Calculations on a Zn atom (bonded to 3 O and 1 H; to 4 O without the defect; 1.92 Å from the defect) at an O vacancy holding one H (charge +1; as H on metal; the missing O was bonded to 2 Ga and 1 Zn; nearest metals Ga at 1.9 Å, Zn at 2.0 Å, Ga at 2.5 Å, Ga at 2.5 Å and Zn at 3.5 Å) in amorphous Ga-Zn oxide (Ga:Zn = 2:1) with HSE06 on r²SCAN geometries (remark: such values missed their lab check; a learned potential made the glass; includes a lasting rearrangement of the glass) yield a ⁶⁷Zn quadrupole coupling C_Q (eQV_zz/h) of 42.1 MHz.

Calculations on a magnesium–carbon defect pair (Mg_{Al}–C_{N}) in AlN (charge +1, spin 1/2, about C1 symmetry, nucleus: N with 4 Al at 1.85 to 1.90 Å, 3.09 Å from the atom with the most spin) with HSE06 (remark: this charge is never the stable one) yield an atomic p spin population ρp (PAW sphere) of 0.028 electrons.

Calculations on Si–N bond cleavage by aqueous H2PO4⁻ in the silicon nitride cluster model Si(NHSiH3)F2-NHSiH3 (plus 3 explicit H2O, etchant conc. 1 M, proceeding associatively) with PBE0-D3(BJ)/SMD//B3LYP-D4 (remark: this method missed its lab check; ωB97M-V's Si-N barriers are far below those from measured etch rates) yield a Gibbs free energy barrier at 25 °C (largest rise from the reactants or any preceding minimum) of 39.1 kJ mol⁻¹ and a log10 of the Eyring rate constant per bond (s⁻¹) at 25 °C and 1 M etchant of 5.9.

Calculations on outdiffusion of atomic oxygen at the silicon/titanium-terminated TiSi(210) surface (axes b < c < a, 1.0 O atoms/nm², from its most stable site up to 2.15 Å deep to that on the surface) with BEEF-vdW + harmonic transition-state theory on rescaled rev-vdW-DF2 geometries and vibrations (remark: not checked against measurements; a host atom moved far off its site) yield a log10 k (k in s⁻¹) at 200 °C of 7.0, a log10 k (k in s⁻¹) at 300 °C of 8.0 and a log10 k (k in s⁻¹) at 400 °C of 8.7.

With r²SCAN, we obtain for H_i in a-SnO2 (charge -1, H bonded to an O whose Sn neighbours lie at 2.09 and 2.13 Å, next O at 1.9 Å from the H) (remark: a learned potential made the glass; this method's wavenumbers just missed their lab check) a harmonic O–H bond-stretching wavenumber of 3601 cm-1, an oxygen–hydrogen bond length of 0.974 Å and a Bader atomic charge of H of 0.61 e.

Calculations on lone rhenium atom on a free-standing one-layer 1T-HfSe2 membrane with one missing Se atom in the top face (at the transition state for crossing the sheet) with r²SCAN+rVV10 yield an E_def of the sheet of 3.99 eV.

Calculations on Cu replacing Al at the coincidence interface between Al3Sc(111) and Ru(0001) (A = 0.87 nm² per solute, coincidence lattice of 3:13 surface meshes, azimuthal rotation 16.1°, Ru strained by 2.7% and 2.7%) with PBEsol (remark: not checked against measurements; an idealized interface, with no sites tried inside the Ru) yield a min E_seg vs. substitutional solute in bulk Al3Sc (E_seg < 0: segregation favored) of 0.15 eV.

Calculations on Hf on Ge's site at the 90° Shockley partial in Ge (Fd-3m) (Burgers vector 1/6⟨112⟩, line along ⟨110⟩, glide plane (111), core structure: glide set, with the double-period reconstruction, one defect per 16.1 Å of line) with r²SCAN yield a shortest bond length of Hf at the dislocation core in the 0 charge state of 2.55 Å, a net atomic charge of Hf at the dislocation core from Löwdin population analysis, charge state 0 of 0.76 e, a distance of the lowest-energy site from the dislocation core centre, charge state 0 of 0.1 Å and a percentage excess in Voronoi volume, in the pristine core, at its preferred site in charge state 0 of 2.6 %.